DFT results

CH3CC adsorbed on Ru(10-15) was studied in optB88-vdW//rev-vdW-DF2 (remark: the same calculation in rev-vdW-DF2 missed its lab check), where its formation energy (against CH4(g) and H2(g)) equals 1.79 eV. One H2O molecule in a-SiO_x with x = 1.75 (simulation cell: Si40O70) (at one cell's bottleneck, in a ring of 7 Si and 6 O atoms, centred 2.37 Å from the nearest atom of the undisturbed glass, closest contact H to O 1.94 Å) was studied in PBE0-D3(BJ) on r2SCAN+rVV10 geometries (remark: not checked against measurements; the glass is a bond-switching model), where its barrier to permeation (highest point of the easiest path through the glass, relative to the free gas) equals 0.07 eV and its barrier to diffusion (highest point of the easiest path through the glass, relative to the lowest site) equals 0.59 eV. Within scalar-relativistic ωB97M-V, the Rh + Tl system (two neutral atoms in free space) (lowest electronic state found, relative to the separate atoms) (remark: not checked against measurements) is found to have an interaction energy (0.9 Å apart) of 468.9 eV and an interaction energy (1 Å apart) of 297.1 eV. the Σ5 (11 7 0)/(13 1 0)[001] asymmetric tilt grain boundary in bcc Mo was studied in r2SCAN (remark: this method missed its lab check), where its grain boundary energy equals 2.088 J/m² and its excess volume per area equals 0.25 Å. the reaction HI* → H* + I* on Al/Ni-terminated NiAl(110) precovered with 4.3 I per nm² (0.94 nm² cell) was studied in RPBE//rev-vdW-DF2 (remark: the reactant is unbound in this method, so this means little), where its activation barrier from the adsorbed reactant equals 0.25 eV. t-ZrO2:Pb (P42/nmc) with 6.25% Pb on the cation sublattice and 3.12% charge-compensating V_O on the O sublattice (stress-free, one quasi-random Zr30Pb2O62 cell) was studied in PBEsol (remark: not checked against measurements; the tetragonal cell is distorted, and is tetragonal only on average), where its mean optical permittivity equals 5.67. Within PBE0-D3(BJ)//ωB97X-D3(BJ), the gas-phase DEA pathway of BCl2(OSiH3) with BCl2⁻ as the ionic fragment and SiH3O as the neutral fragment (remark: not checked against measurements) is found to have a thermochemical threshold energy at 0 K of 5.03 eV. Within r2SCAN+rVV10, a shorted capacitor of tetragonal (P4mm) BaTiO3 (001) between SrO-ended SrRuO3(001) electrodes (17 cation planes thick, ending in TiO2, cubic perovskite SrRuO3 strained to fit the film, abrupt single-domain model, with Al in place of all the outermost cations at its top interface, polarized toward the top interface, reached by spontaneous reversal from the opposite polarity, planes counted from the interface that the polarization points away from) (remark: not checked against measurements) is found to have a mean cation Bader charge in cation plane 1 of 2.30 e, a mean cation Bader charge in cation plane 2 of 1.56 e, a mean cation Bader charge in cation plane 3 of 2.29 e, a mean cation Bader charge in cation plane 4 of 1.56 e, a mean cation Bader charge in cation plane 5 of 2.29 e and a mean cation Bader charge in cation plane 6 of 1.56 e. Within LC-ωPBE-D3(BJ)/SMD//B3LYP-D4, the aqueous cleavage of the Si-C bond of SiF3-CH3 (a cluster model of a low-k organosilicate) by H3PO4 (3 further explicit waters, etchant at 1 mol/L, associative path) (remark: this method missed its lab check) is found to have a Gibbs energy of the reactant complex relative to the separated reactants (25 °C) of 33.7 kJ/mol, a Gibbs energy of the first transition state relative to the separated reactants (Si-O forms, 25 °C) of 45.3 kJ/mol, a Gibbs energy of the intermediate relative to the separated reactants (adduct, 25 °C) of 38.9 kJ/mol, a Gibbs energy of the second transition state relative to the separated reactants (Si-O forms, Si-C breaks and H transfer, 25 °C) of 158.5 kJ/mol and a Gibbs energy of the product complex relative to the separated reactants (25 °C) of -42.2 kJ/mol. Within HSE06, a Ga dangling bond (backed by two As and one O) near the interface of Al2O3 on Ga-terminated GaAs(001) (0.5 Å into the GaAs from interface 2, the lower cation-terminated (001) face of GaAs against Al2O3, total charge +1, reaction: Ga-H + H in a bond of the channel → bare Ga + H2) (remark: one path at one site in one model; the bonds that change differ from those named; the reactants have a lower arrangement; not checked against measurements) is found to have an energy of the initial state relative to the neutral dangling bond alone, H2 in the gas and a hole at the valence edge of GaAs of -0.28 eV. CuO adsorbed on the Cu(111) surface was studied in optB88-vdW//rev-vdW-DF2 (remark: the same calculation in rev-vdW-DF2 missed its lab check on binding energies), where its harmonic free energy of adsorption at 10 Pa (200 °C) equals -2.75 eV, its harmonic free energy of adsorption at 10 Pa (300 °C) equals -2.50 eV and its harmonic free energy of adsorption at 10 Pa (400 °C) equals -2.25 eV. Within r2SCAN, a Zn atom (bonded to 5 O; to 4 O without the defect; 3.96 Å from the defect) at an O vacancy holding one H (charge +1; as H on metal; the missing O was bonded to 1 In, 1 Ga and 1 Zn; nearest metals Ga at 1.9 Å, Zn at 2.3 Å, In at 2.6 Å, Zn at 3.0 Å and In at 3.5 Å) in amorphous indium gallium zinc oxide with an atomic ratio of In:Ga:Zn = 4:2:3 (remark: not checked against measurements; a learned potential made the glass; without the cell's charged background, about 0.2 eV higher per unit of positive charge; with the core hole its sign may differ) is found to have an initial-state Zn 1s binding-energy shift (relative to its element's mean in the defect-free film) of -0.22 eV and an initial-state Zn 1s binding-energy shift (relative to the same atom without the defect) of 0.03 eV. Within LAK on r2SCAN geometries, an O atom (bonded to 1 In and 2 Ga; 2.48 Å from the defect) at an O vacancy holding one H (charge -1; as H on metal; the missing O was bonded to 1 In, 1 Ga and 1 Zn; nearest metals Ga at 1.7 Å, In at 2.1 Å, Zn at 2.5 Å, Ga at 2.9 Å and Ga at 3.1 Å) in amorphous In-Ga-Zn oxide (In:Ga:Zn = 1:2:1) (remark: such values missed their lab check; a learned potential made the glass; it may ionize in a larger cell; metals trap two of the electrons, and in HSE06 such forms are almost never as stable as charge +1) is found to have a quadrupole coupling C_Q of ¹⁷O of 5.01 MHz. The ligand transfer F* + SiCl2(CH3)2 → Cl* + SiFCl(CH3)2, which hands Cl to a top Si atom (originally bonded to 3 O and 1 F) on amorphous SiO2 with 4.1 F per nm² (1.45 nm² cell) was studied in HSE06-D3(BJ)//r2SCAN+rVV10 (remark: not checked against measurements; one patch of a glass that a learned potential made), where its adsorption energy before reaction (negative if bound) equals -0.65 eV, its reaction energy (from the separated reactants to the separated products) equals 0.10 eV, its reaction energy (from the separated reactants to the adsorbed products, before desorption) equals -0.19 eV and its desorption energy of the gaseous product equals 0.29 eV. Within HSE06-D3(BJ)//r2SCAN+rVV10, the reaction Mo(CO)6 → Mo(CO)5* + CO at a full inhibitor layer of isopropanol (bound by iPrOH + OH* → C3H7O* + H2O; 3.6 per nm²), less one molecule per cell, on amorphous Al2O3 with 7.2 OH per nm² (1.11 nm² cell) (remark: not checked against measurements; one patch of a glass that a learned potential made; the slab has a lower form) is found to have a transition-state energy (relative to the separated reactants) of 0.92 eV, an activation barrier (from the adsorbed state) of 1.61 eV, a reaction energy (from the separated reactants to the adsorbed products) of 0.49 eV and a reaction energy (from the separated reactants to the separated products) of 0.57 eV. H_i in a-In-Ga-Zn-O (In:Ga:Zn = 1:4:1) (174-atom sample no. 6) was studied in HSE06 + transition-state theory with r2SCAN prefactors (remark: a learned potential made the glass; the activation energy is too high, to judge by measurements), where its activation energy of the defect's diffusivity (charge +1, 100 to 400 °C) equals 1.49 eV and its log10 of the diffusivity's Arrhenius prefactor in cm²/s (charge +1, 100 to 400 °C) equals -0.8. Within scalar-relativistic r2SCAN, the Si + Cs system (two neutral atoms in free space) (lowest electronic state found) is found to have a highest occupied orbital energy (1.2 Å apart) of -3.20 eV, a highest occupied orbital energy (1.3 Å apart) of -3.20 eV, a highest occupied orbital energy (1.4 Å apart) of -3.21 eV, a highest occupied orbital energy (1.5 Å apart) of -3.21 eV, a highest occupied orbital energy (1.6 Å apart) of -3.19 eV and a highest occupied orbital energy (1.8 Å apart) of -3.10 eV. the reaction CHCCCHCHC* → CCHCHCCC* + H* on Al/Ir-terminated IrAl(110) was studied in harmonic transition-state theory on rev-vdW-DF2 (remark: this method missed its lab check on barriers), where its log10 of the forward rate constant in s⁻¹ (200 °C) equals 4.8, its log10 of the forward rate constant in s⁻¹ (300 °C) equals 6.3, its log10 of the forward rate constant in s⁻¹ (400 °C) equals 7.4 and its log10 of the backward rate constant in s⁻¹ (300 °C, per site at unit coverages) equals 4.1. Within rev-vdW-DF2, the elementary step PtF3* → PtF2* + F* on the Si-terminated (011) surface of PtSi (axes b < a < c) (remark: this method missed its lab check) is found to have an activation barrier from the adsorbed reactant of 0.01 eV. interstitial hydrogen in low-density amorphous InGaZnO4 (4.75 g/cm³) (mean over samples) was studied in r2SCAN + transition-state theory (remark: a learned potential made the glass; the activation energy is too high, to judge by measurements), where its log10 of the defect's diffusivity in cm²/s (at 100 °C, Fermi level at the conduction band minimum, with trapping at charge -1) equals -21.0, its log10 of the defect's diffusivity in cm²/s (at 200 °C, Fermi level at the conduction band minimum, with trapping at charge -1) equals -16.9, its log10 of the defect's diffusivity in cm²/s (at 300 °C, Fermi level at the conduction band minimum, with trapping at charge -1) equals -14.2 and its log10 of the defect's diffusivity in cm²/s (at 400 °C, Fermi level at the conduction band minimum, with trapping at charge -1) equals -12.3. the gas-phase dissociative electron attachment e⁻ + S(OH)(OiPr) → S(OH) + OiPr⁻ was studied in CCSD(T)//ωB97X-D3(BJ) (remark: not checked against measurements), where its thermochemical threshold energy at 0 K equals 1.03 eV. Within HSE06, P_Si-H_i in sinoite (Si2N2O) (charge -1, spin 1/2, about C1 symmetry, nucleus: N with 2 Si at 1.64 to 1.65 Å, 2.76 Å from the atom with the most spin) (remark: this charge is never the stable one) is found to have an isotropic ¹⁴N hyperfine coupling a of 18.7 MHz, an axial ¹⁴N hyperfine coupling b (A∥ = a + 2b) of 2.93 MHz, a quadrupole coupling eQVzz/h of ¹⁴N of 1.11 MHz, a field-gradient asymmetry η of 0.77, a net spin on the atom (in its Voronoi cell) of 0.065 electrons and a net s spin on the atom (in its PAW sphere) of 0.007 electrons. Within r2SCAN, W_Ag at the ISF on the (111) plane in cubic Ag (space group Fm-3m, #225) is found to have a Bader charge of W (on the site nearest the fault plane) of 0.59 e, a distance from W to its nearest atom (on the site nearest the fault plane) of 2.891 Å, a Bader charge of W (far from the fault) of 0.60 e, a distance from W to its nearest atom (far from the fault) of 2.888 Å and a relaxation volume (far from the fault) of -0.6 Å³. Within r2SCAN on HSE06 geometries, Ge_Ti in anatase TiO2 (space group I41/amd, #141) (charge +1, spin 1/2, about Cs symmetry, nucleus: Ti with 6 O at 1.83 to 2.09 Å, 2.09 Å from the atom with the most spin) is found to have a quadrupole coupling eQVzz/h of ⁴⁷Ti of 21.6 MHz and a net spin on the atom (in its Voronoi cell) of -0.023 electrons. Within PBE0-D3(BJ)/SMD//B3LYP-D4, the reaction of OH⁻(aq) with the low-k SiOCH model cluster SiF3-CH3 that cleaves the Si–C bond (no further explicit waters, etchant at 1 mol/L, associative path) (remark: this method missed its lab check; with so few waters the separated reactants lie too high, so the etchant seems too reactive) is found to have a Gibbs energy barrier at 25 °C (largest rise from the reactants or any minimum reached first) of 143.8 kJ/mol and a log10 of the Eyring rate per bond in s⁻¹ (25 °C, 1 mol/L of etchant) of -12.4. Within RPBE//r2SCAN+rVV10, the reaction Al(Me2amd)* + F* + H(Me2amd)(g) → Al(Me2amd)2* + HF(g) (Me2amd = N,N'-dimethylacetamidinate) at a top Al atom (originally bonded to 5 F) on α-AlF3(01-12) at its fivefold-coordinated site (1.92 nm² cell) (remark: not checked against measurements; a state may be metastable) is found to have a reaction energy of the ligand's uptake of 2.51 eV. O_i in monoclinic HfO2 (charge +1, spin 1/2, about C1 symmetry, nucleus: Hf with 7 O at 2.05 to 2.26 Å, 3.22 Å from the atom with the most spin) was studied in DD-PBE0 on HSE06 geometries, where its net spin on the atom (in its Voronoi cell) equals -0.002 electrons. Within ωB97M-V//ωB97X-D3(BJ), gaseous Mo(CO)(PMe3)⁺ (cation of: carbonyl(trimethylphosphine)molybdenum) is found to have a ground-state spin multiplicity of 6. Within harmonic transition-state theory on rev-vdW-DF2, the bond-breaking step that turns adsorbed SiCl4 into adsorbed SiCl3 plus chlorine adatom on Co/Si-terminated CoSi2(110) (remark: this method missed its lab check on barriers; the saddle is mainly another motion than the bond's breaking) is found to have a log10 of the forward rate constant in s⁻¹ (200 °C) of 7.2, a log10 of the forward rate constant in s⁻¹ (300 °C) of 8.1, a log10 of the forward rate constant in s⁻¹ (400 °C) of 8.7, a log10 of the backward rate constant in s⁻¹ (300 °C, per site at unit coverages) of -0.5 and a log10 of the reaction probability per collision from the gas (300 °C) of -4.3. gaseous CoFCl2⁺ (quartet, rearranged, cation of: dichlorofluorocobalt) was studied in ωB97X-D3(BJ), where its zero-point energy equals 0.108 eV. The reaction AlHMe2 → AlMe2* + H* (AlHMe2 = hydridodimethylaluminium) on bare TiN(100) (1.16 nm² cell) was studied in r2SCAN+rVV10 (remark: this method missed its lab check on barriers), where its activation barrier (from the adsorbed state) equals 1.86 eV and its transition-state energy (relative to the separated reactants) equals -0.72 eV. Al on Si's site next to C on Si's site in β-Si3N4 (space group P63/m) (charge 0, spin 1/2, about C1 symmetry, nucleus: Si with 4 N at 1.72 to 1.74 Å, 1.72 Å from the atom with the most spin, the higher in isotropic coupling's size of 2 such) was studied in DD-PBE0 on HSE06 geometries (remark: the isotropic part lacks core polarization), where its isotropic ²⁹Si hyperfine coupling a equals 31.2 MHz and its axial ²⁹Si hyperfine coupling b (A∥ = a + 2b) equals 0.62 MHz.